Computed values

Crystal	System	Functional	Remark	Energy required for removal at the least strongly held site found, any ligands being taken from the surface [eV]
Si(111), with one H on each top Si atom, after adsorbing 6.9 H per nm²	removal of one surface atom as SiH4(g), 1.15 nm² cell	HSE06//r2SCAN+rVV10	not checked against measurements; a rebuilt layer, which a real surface needn't reach; an upper bound	1.00
initially bare C-type (bixbyite) In2O3(111) after HBr adsorption to a surface coverage of 5.1 per square nanometer	removal of one surface atom as InBr3(g), 1.78 nm² cell	rev-vdW-DF2//r2SCAN+rVV10	not checked against measurements; a rebuilt layer, which a real surface needn't reach; an upper bound	2.20
TiN(100) from a bare start, with 8.4 N per nm² substituted, each by 2 O	removal of one surface atom as Ti(g), 0.71 nm² cell	r2SCAN+rVV10	not checked against measurements; a rebuilt layer, which a real surface needn't reach; an upper bound	8.05
Al(111) + 10.9 H/nm² (adsorbed on the bare surface)	removal of one surface atom as AlH3(g), 0.83 nm² cell	r2SCAN+rVV10	not checked against measurements; a rebuilt layer, which a real surface needn't reach; an upper bound	1.69
Cu(111) + 6.1 I/nm² (adsorbed on the bare surface)	removal of one surface atom as CuI2(g), 0.66 nm² cell	r2SCAN+rVV10	not checked against measurements; an upper bound	5.61
MgO(111) (fluorinated, initial bridging F: 13.1 nm⁻², O replaced: 3.3 nm⁻², 2 F added per O removed)	removal of one surface atom as MgF2(g), 0.92 nm² cell	r2SCAN+rVV10	not checked against measurements; a rebuilt layer, which a real surface needn't reach; an upper bound	4.54
rearranged form of amorphous HfO2 with F, after replacing 2.5 O per nm² by 2 F each	removal of one surface atom as HfF4(g), 1.20 nm² cell	r2SCAN+rVV10	not checked against measurements; a rebuilt layer, which a real surface needn't reach; an upper bound; one patch of a glass that a learned potential made; the slab may be too thin	4.06
initially bare Si0.5Ge0.5(100), with buckled dimers (p(2×2)), after adsorbing 16.3 F per nm²	removal of one surface atom as SiF3(g), 1.23 nm² cell	RPBE//r2SCAN+rVV10	not checked against measurements; a rebuilt layer, which a real surface needn't reach; an upper bound; one random arrangement of the alloy	2.07